Simulation summary

AsBi17In6O36 [P1, no. 1] was studied in r2SCANh (remark: with spin-orbit coupling), where its energy above the convex hull of competing phases equals 88 meV/atom.
Within r2SCAN+rVV10, a (0 4 1)-oriented surface of Hf4O (hafnium oxide) [Cmce, no. 64] is found to have a work function φ of 4.00 eV.
Within r²SCAN, ThFeAl4 intermetallic [Cmcm, no. 63] is found to have a transport spin polarization (negative if minority spins dominate) of 0.00 %, a minimum plasma frequency over all directions of 1.78 eV, a maximum plasma frequency over all directions of 3.74 eV, a resistivity–mean free path product of 20.5 10⁻¹⁶ Ω m², a resistivity × electron MFP, best axis of 14.0 10⁻¹⁶ Ω m² and a ρλ along the worst axis of 55.9 10⁻¹⁶ Ω m².
Within r²SCAN, LaNi intermetallic [Cmcm, no. 63] is found to have a bulk modulus K of 53 GPa.